* Sc4Pd5Pt (space group C2/m): r²SCAN reflectance (450 nm) 41 %, reflectance (550 nm) 48 %, reflectance (633 nm) 50 %, reflectance (650 nm) 50 %
* BaIrAl3 (space group Imma), 193Ir Mössbauer spectrum: r²SCAN isomer shift against Ir metal (Ir) 0.65 mm/s